Computed values

PBEsol on rescaled r²SCAN geometries gives a freestanding 1.17 nm (001) film of TaAs in I4₁md, No. 109 (8 atomic layers, unlike faces with the top one Ta-terminated, with 8.4 N atoms/nm² adsorbed in an ordered layer on the top face, 300 K, current along the less conductive in-plane <100> axis) (remark: not checked against measurements) a G_ball/W of 5.15 G₀/nm, a G_ballistic/A of 0.343 ×10¹⁵ S/m², a ballistic conductance per unit area relative to bulk of 8.45 and a conductivity ratio σ/σ_bulk assuming equal, constant relaxation times of 5.77.